Compound	System	Method	Result
molybdenum disulphide	PKA on the S sublattice, 2H polytype, 3 Mo bonds, 150-atom cell, 0 K, lattice relaxed with r2SCAN+rVV10, recoil direction [-1 0.24 0.76 0.03], 38° from a bond, straight path passing 0.9 Å from the S atom 3.0 Å ahead, single trajectory, initial kinetic energy 18.8 eV	r²SCAN molecular dynamics	potential energy relative to the perfect crystal at 442.89 fs 11.59 eV
InGaAs2	PKA on the Ga sublattice, ZB with CuAu ordering, 4 As nearest neighbours, 144-atom cell, 0 K, PKA direction ~3° off [-1-1-1], 68° off the nearest-neighbour bond, straight-line miss distance 2.2 Å at the In atom 3.5 Å ahead, single run at 7.57 eV	r²SCAN molecular dynamics	potential energy relative to the perfect crystal at 58 fs 4.20 eV; potential energy relative to the perfect crystal at 91.42 fs 5.51 eV; potential energy relative to the perfect crystal at 135.01 fs 5.53 eV; potential energy relative to the perfect crystal at 195.01 fs 6.24 eV; potential energy relative to the perfect crystal at 292.51 fs 6.15 eV; potential energy relative to the perfect crystal at 435.01 fs 6.14 eV